First-principles data

At the PBEsol (partly with r2SCAN force constants) + T-matrix and Boltzmann transport level, Nb at the C position in 4H-silicon carbide (P6$_3$mc) (Nb_C(k) center in the 4H lattice, off-site geometry, q = +2, 1 unpaired electron, ignoring phonon scattering by electrons and holes, average over x, y and z) (remark: the same calculation in r2SCAN missed its lab check on dopants that give free carriers; the defect's scattering is probably a little low; leaves out scattering by the defect's spin or reorientation; from a small supercell, whose images affect the defect strongly) shows a κ$_{lat}$(300 K) at a defect concentration of 1×10¹⁷ cm⁻³ of 420 W m-1 K-1, a phononic thermal conductivity at room temperature with 1 × 10¹⁸ defects per cubic centimeter of 385 W m-1 K-1, a κ$_L$ at room temperature with 1 × 10¹⁹ defects/cm³ of 269 W m-1 K-1 and a κ$_{ph}$ (T = 300 K, N$_{def}$ = 1 × 10²⁰ cm⁻³) of 124 W m-1 K-1.